First-principles data

At the PBEsol+D3 level, InGa<sub>2</sub>AsSb<sub>2</sub> (P3m1, no. 156) ((10-10) plane strained biaxially by -1.5%) shows a calculated band gap of 0.0 eV.
According to DFT-HSE06, ordered Si<sub>0.5</sub>Ge<sub>0.25</sub>Sn<sub>0.25</sub> (Fmm2, no. 42) (under 1 GPa) has a calculated band gap of 0.4 eV.
At the DFT (LDA) level, ordered Cd<sub>0.5</sub>Zn<sub>0.5</sub>S (P3m1, no. 156) ((0001) plane strained biaxially by +1%) shows a calculated band gap of 1.1 eV.
According to LAK, La<sub>3</sub>Al<sub>2</sub> (Immm, no. 71) has a calculated band gap of 0.0 eV.